Ta4NbC5 (R-3m), +2% biaxial strain in the (0001) plane / LDA / electronic DOS in a window of about ±0.2 eV centered on the Fermi energy 0.358 states/eV per atom / strain energy 16.71 meV per atom / mean biaxial stress (tension positive) 12.28 GPa
Nb2ReS6, 2D sheet / BLYP / electronic DOS in a window of about ±0.2 eV centered on the Fermi energy 0.361 states/eV per atom
Mn2Fe3Ni3 (Pmm2) / LDA (remark: doubtful) / electronic DOS in a window of about ±0.2 eV centered on the Fermi energy 1.208 states/eV per atom / near-E_F spin polarization 10.09 % / maximum spin magnetic moment on a single atom 2.153 μ_B
TaGe (F-43m) / PBEsol / electronic DOS in a window of about ±0.2 eV centered on the Fermi energy 0.825 states/eV per atom / Fermi-surface average of v_F 3.835 10⁵ m/s
ZrWSi2 (Pmmm) / PBEsol / electronic DOS in a window of about ±0.2 eV centered on the Fermi energy 0.554 states/eV per atom / Fermi-surface average of v_F 5.428 10⁵ m/s
Cs (Fm-3m) / PBE+D3(BJ) / electronic DOS in a window of about ±0.2 eV centered on the Fermi energy 1.102 states/eV per atom / Fermi-surface average of v_F 6.291 10⁵ m/s / E − E_bcc 2.36 meV per atom
CoPdNi2Ge4 (Pm), -3.6% biaxial strain in the (001) plane, other dimensions held / PBEsol / electronic DOS in a window of about ±0.2 eV centered on the Fermi energy 0.300 states/eV per atom / strain energy 46.29 meV per atom / mean biaxial stress (tension positive) -16.33 GPa
Hf2Ti2CN3 (Cm), +0.8% (001) biaxial strain / PBE / electronic DOS in a window of about ±0.2 eV centered on the Fermi energy 0.368 states/eV per atom / strain energy 2.261 meV per atom / mean biaxial stress (tension positive) 4.206 GPa
MnCuB8 (C2/m) / PBEsol / electronic DOS in a window of about ±0.2 eV centered on the Fermi energy 0.288 states/eV per atom / near-E_F spin polarization 2.74 % / maximum spin magnetic moment on a single atom 0.530 μ_B
Y3PbC (Pm-3m), using the La3PbC cell parameters / PBE / electronic DOS in a window of about ±0.2 eV centered on the Fermi energy 0.596 states/eV per atom / G_H 33.01 GPa / Hill-averaged Young's modulus 72.66 GPa / elastic stiffness coefficient c11 71.83 GPa / elastic stiffness coefficient c12 9.56 GPa / elastic stiffness coefficient c44 34.32 GPa
ordered PdNiSi0.5Ge1.5 (Pm), +1% (001) biaxial strain / PBEsol / electronic DOS in a window of about ±0.2 eV centered on the Fermi energy 0.288 states/eV per atom / strain energy 1.799 meV per atom / mean biaxial stress (tension positive) 2.015 GPa
SrMgVO4 (I4mm) / PBE / electronic DOS in a window of about ±0.2 eV centered on the Fermi energy 0.331 states/eV per atom / near-E_F spin polarization 83.93 % / maximum spin magnetic moment on a single atom 0.608 μ_B
β-ThNi2P2, +1.5% (100) biaxial strain / LDA / electronic DOS in a window of about ±0.2 eV centered on the Fermi energy 0.456 states/eV per atom
AgZr2 (Cmmm) / PBE / electronic DOS in a window of about ±0.2 eV centered on the Fermi energy 1.526 states/eV per atom
Sr2CoMnO5 (P4/mmm), -1.2% [001] uniaxial strain / BLYP / electronic DOS in a window of about ±0.2 eV centered on the Fermi energy 0.653 states/eV per atom / near-E_F spin polarization -72.98 % / maximum spin magnetic moment on a single atom 2.887 μ_B
Bi2S2Te (I4/mmm), pressure: 2 GPa / SCAN (remark: doubtful) / electronic DOS in a window of about ±0.2 eV centered on the Fermi energy 0.087 states/eV per atom